Simulation summary

Formula, Space group, System, Theory, Remark, Result
(0001) surface of β-Si3N4 terminated by NH2 (6.0 nm⁻²) and NH (6.0 nm⁻²), -, "etch step (*N)2(*NH)Si(OH) + H2O(g) → (*N)2Si(OH)2···*NH2 (H2O adding across the Si-N back bond (to *NH)), computational cell spanning 1.50 nm² in the surface plane", r2SCAN+rVV10, -, length of the newly formed Si–O bond in the product 1.76 Å; length of the newly formed N–H bond in the product 1.03 Å
dissociation of adsorbed Pt(CH3)2 into adsorbed Pt(CH2)(CH3) and H on Pt(111), -, -, optB88-vdW//rev-vdW-DF2, this method puts whole depositions too far uphill, reaction energy for separately adsorbed reactants and products -0.20 eV
monoclinic HfO2, P21/c, "As on O's site, charge +2, spin 1/2, on the O site with 3 Hf at a mean 2.08 Å, about C1 symmetry", r2SCAN on HSE06 geometries, this charge is never the stable one, total spin-up minus spin-down population of the As atoms 0.50 electrons; total spin-up minus spin-down population of the Hf atoms 0.16 electrons; total spin-up minus spin-down population of the O atoms 0.34 electrons
a-InGaZnO4 (cooling rate 3 K/ps), -, "O atom (bonded to 2 In and 1 Ga; 3.91 Å from the defect) at an O vacancy (charge +2; the missing O was bonded to 2 In, 1 Ga and 1 Zn; nearest metals In at 2.4 Å, In at 2.5 Å, Zn at 2.5 Å, Ga at 2.9 Å and Ga at 3.4 Å)", r2SCAN, such values missed their lab check; a learned potential made the glass, ¹⁷O C_Q 5.62 MHz; quadrupolar asymmetry parameter ηQ 0.20
bare TiN (100) substrate, -, "O atom (bonded to Ti of the surface; one of 3 alike) of reacted O3 (split into 3 × O (on Ti)), coverage 0.86 × 10¹⁴ cm⁻²", r2SCAN ΔSCF on r2SCAN+rVV10 geometries, "its lab check passed, but had no case like this; other products may be lower", "O 1s binding energy (referenced to the Fermi level, calibrated to one measured line) 528.68 eV"
As-site-doped InAs (F-43m) with 2.8×10²⁰ Ge atoms per cm³ (1.56% of that sublattice), -, "periodically repeated neutral impurity, at the pure host's r2SCAN+rVV10 lattice constants, SOC not included", r2SCAN, not checked against measurements, doping shift ΔEv of the lowest-energy component of the split VB edge -0.333 eV; spectral weight carried by the lowest component of the split valence band maximum 9 %; Ev(doped) − Ev(undoped) for the second-lowest sublevel of the split edge 0.074 eV; spectral weight of the second-lowest sublevel of the split valence band edge 91 %
the reaction AlHCl2* → AlCl2* + H* on Al-terminated Al3Ta(110), -, -, RPBE//rev-vdW-DF2, the top lies below the separated reactants or products, "reaction barrier measured from the adsorbed reactant 0.52 eV; apparent activation barrier, referenced to the gas-phase reactant -0.97 eV"
hydrogen interstitial (H_i) in amorphous In-Ga oxide with In:Ga = 1:1, -, "180-atom model no. 4, EF = E_CBM, chemical potential from ½H2", DD-PBE0, a learned potential made the glass; not checked against measurements; includes a lasting rearrangement of the glass, "most-stable-site formation energy (charge -1, OH plus two adjacent trapped electrons) -0.99 eV"
TiSi2, Fddd, "substrate-free layer, 0.85 nm thick, parallel to the (001) plane, cell axes a, b, c in order of increasing length, atomic layers: 4, temperature: 300 K, transport direction: [100]", RPBE on rescaled r2SCAN geometries, not checked against measurements, ballistic conductance per unit width at E − EF = -0.2 eV 5.77 G₀/nm; ballistic conductance per unit width at E − EF = -0.1 eV 6.37 G₀/nm; ballistic conductance per unit width at E − EF = +0.1 eV 8.82 G₀/nm; ballistic conductance per unit width at E − EF = +0.2 eV 9.87 G₀/nm
amorphous 3:1:1 indium-gallium-zinc oxide, -, "O atom (neighbours Zn at 1.95 Å (which has 4 O), Zn at 1.96 Å (4 O), Zn at 1.97 Å (4 O), In at 2.11 Å (6 O); 2.91 Å from the defect) at an O vacancy holding one H (charge +1; as H on metal; the missing O was bonded to 2 In and 2 Zn; nearest metals Zn at 1.8 Å, In at 2.2 Å, Zn at 2.6 Å, In at 3.1 Å and Ga at 3.1 Å)", r2SCAN, "not checked against measurements; a learned potential made the glass; without the cell's charged background, about 0.2 eV higher per unit of positive charge; with the core hole its sign may differ", initial-state O 1s core-level binding energy shift relative to the O average in the defect-free film 0.15 eV; initial-state O 1s core-level binding energy shift relative to the same atom in the defect-free structure 0.27 eV
OH-terminated amorphous SiO2 (4.1 OH nm⁻²), -, "reaction OH* + PhSH → SPh* + H2O (PhSH = benzenethiol), supercell area 1.45 nm², p_gas = 10 Pa", transition-state theory on rev-vdW-DF2//r2SCAN+rVV10, this method missed its lab check on sticking probabilities; one patch of a glass that a learned potential made; the slab has a lower form, "Arrhenius activation energy at 250 °C, relative to the adsorbed state 1.78 eV; decadic logarithm of the rate coefficient in s⁻¹ for reaction out of the adsorbed state at 250 °C -6.0; log10 kr (reverse reaction, kr in s⁻¹) at 250 °C 2.1; log10 of the reactive sticking coefficient at 250 °C -16.0"
Al/Ni-terminated NiAl(110) with one Ni atom 2.1 Å below the surface replaced by F, -, -, RPBE on rescaled rev-vdW-DF2 geometries, the same calculation in rev-vdW-DF2 missed its lab check on pure metals, substitution energy with F referenced to HF(g) − ½ H2(g) and Ni to ferromagnetic bulk Ni 2.03 eV; segregation energy relative to the equivalent site 4.2 Å below the surface (negative if this site is favored) -0.06 eV
gas-phase addition reaction of OsO4 with CH4 giving OsO2(CH3O)(OH), -, -, CCSD(T)//ωB97X-D3(BJ), "not checked against measurements; its basis overbinds saddles with such heavy atoms, so the barrier is probably too low", activation enthalpy at 298 K relative to the separated reactants on the singlet surface 175.1 kJ/mol
amorphous Al2O3 with a surface OH density of 7.2 nm⁻², -, "S atom (in a molecule with no bond to the surface; bonded to 3 F) of intact adsorbed SF4, coverage 0.90 × 10¹⁴ cm⁻²", r2SCAN ΔSCF on r2SCAN+rVV10 geometries, "its lab check passed, but had no case like this; one small patch, and a learned potential made the glass; the surface is metastable, as it has a lower form; partly dissociated, with a bond stretched by over 18%; at best metastable, as a reacted form is lower; less sure, as electrons probably drifted into a level that the hole pulls down; a charge-transfer final state, so the main line may lie higher", S 2p3/2 XPS binding energy referred to the vacuum level of the surface before adsorption and calibrated to a single measured peak 176.53 eV
single gas-phase pair of neutral P and Zn atoms, -, "lowest-energy state found, classical scattering from the repulsive branch, as a function of c.m. collision energy", scalar-relativistic CCSD(T), not checked against measurements, elastic momentum-transfer cross section Qm at 100 eV 3.03 Å²; elastic momentum-transfer cross section Qm at 300 eV 1.79 Å²; elastic momentum-transfer cross section Qm at 1000 eV 0.932 Å²; elastic momentum-transfer cross section Qm at 3000 eV 0.435 Å²
gas-phase ion-pair formation e⁻ + GeMe3(StBu) → GeMe2(StBu)⁺ + CH3⁻ + e⁻, -, -, B2GP-PLYP-D3(BJ)//ωB97X-D3(BJ), not checked against measurements, thermochemical reaction threshold ΔE(0 K) 9.24 eV
ZrSi2, Cmcm, "(011) surface plane, outer planes as cut: Si/Zr/Si2/Zr at depths of 0.0/0.2/0.7/1.2 Å, axes: 3.7 × 14.8 × 3.7 Å", rev-vdW-DF2, not checked against measurements; the surface reconstructs far from this termination, E_surf 2.08 J/m^2
"slab model of the orthorhombic Pca21 ZrO2 (001) surface (free-standing, 6 cation layers)", -, "polar axis c, with 2 × (O added as a peroxide) on each face per 27 Å² cell, faces named by its polarization as cut", HSE06 on r2SCAN+rVV10 geometries, "not checked against measurements; the film left that phase as it relaxed, and what it became depends on the search", "surface excess energy per unit area relative to the parent crystal and gaseous O2 at 0 K, averaged over both sides 1.775 J/m^2; E_rel w.r.t. monoclinic P21/c bulk and O2(g) at 0 K 555.5 meV per cation; vacuum level on the side the polarization points toward minus that on the opposite side 0.00 eV"
amorphous TiO2 with 4.1 OH per nm², -, "reaction RuCpEt(CO)2 → Ru(C5H5)Et(CO)* + CO (RuCpEt(CO)2 = dicarbonyl(cyclopentadienyl)(ethyl)ruthenium), 1.46 nm² cell, gas at 10 Pa", transition-state theory on r2SCAN+rVV10, this method missed its lab check on sticking probabilities; one patch of a glass that a learned potential made; with estimated vibrations, "log10 of the forward prefactor in s⁻¹ at 250 °C, with the adsorbed state as the initial state 12.6; decadic logarithm of the rate coefficient in s⁻¹ for reaction out of the adsorbed state at 250 °C -7.7"
ZrAu4, Pnma, "r2SCAN-relaxed structure, b < a < c", r2SCAN, -, "ρλ along the a axis at constant λ 24.2 ×10⁻¹⁶ Ω m²; product of bulk resistivity and electron mean free path for current along b, with constant mean free path 16.5 ×10⁻¹⁶ Ω m²; (ρ₀λ)_c, constant mean free path 24.3 ×10⁻¹⁶ Ω m²; resistivity-mean free path product ρλ in the constant-λ approximation (from the orientationally averaged conductivity) 20.9 ×10⁻¹⁶ Ω m²"
"hydroxylated rutile SnO2(110), with 4.7 terminal OH and 4.7 bridging OH per nm²", -, "adsorbed product of the step O-H* + SiMe3(NMe2) → O-SiMe3* + HNMe2, coverage 0.78 × 10¹⁴ cm⁻²", r2SCAN on r2SCAN+rVV10 geometries, the product may have lower forms, vacuum-level shift upon adsorption (vs. the adsorbate-free surface) -0.11 eV
replacement of H2O by Cl⁻ in aqueous [CoCl5(H2O)]²⁻ to form [CoCl6]³⁻, -, -, r2SCAN-D4/SMD//B3LYP-D4 with 12 explicit outer waters, "the same calculation in ωB97M-V/SMD missed its lab check; the method's mean absolute error on like measurements is 1.9 log units; a species may have a lower form; a closed shell was kept, though an open one is lower; a species often fell apart among outer waters", log10 of the association constant at 25 °C -8.5
a free-standing (001) film of 6 cation layers cut from monoclinic (P21/c) Hf0.5Zr0.5O2, -, "Hf and Zr in alternate planes, with 1 × (O added as a peroxide) on each face per 27 Å² cell", r2SCAN+rVV10, not checked against measurements, bond length averaged over cation layer 1 counting inward from the surface with the higher vacuum level E_vac 2.099 Å; bond length averaged over cation layer 2 counting inward from the surface with the higher vacuum level E_vac 2.135 Å; bond length averaged over cation layer 3 counting inward from the surface with the higher vacuum level E_vac 2.133 Å; bond length averaged over cation layer 4 counting inward from the surface with the higher vacuum level E_vac 2.131 Å; bond length averaged over cation layer 5 counting inward from the surface with the higher vacuum level E_vac 2.129 Å; bond length averaged over cation layer 6 counting inward from the surface with the higher vacuum level E_vac 2.113 Å
diamond cubic Si, -, "pair made of a sulfur substitutional and the oxygen interstitial, charge +2, atom: Si with 1 O at 1.60 Å, 2 Si at 2.33 Å and 1 S at 2.37 Å, 1.6 Å from the defect", r2SCAN ΔSCF, "such values missed their lab check; one k-point can split like atoms by about 0.3 eV; the frozen core may make Si's shifts 10 to 20% too large; less sure, as charge may have moved towards the hole", Si 2p XPS chemical shift relative to the defect-free host 2.22 eV; final-state relaxation contribution to the Si 2p BE shift from the perfect-lattice value 0.30 eV